Calculated properties

* PtCu3 (Pm-3m), +1.5% biaxial strain in the (111) plane: PBE computed band gap 0.00 eV [expt.: unstrained PtCu3 (ordered L1_2, Pm-3m): band gap 0 eV (metallic, no gap)]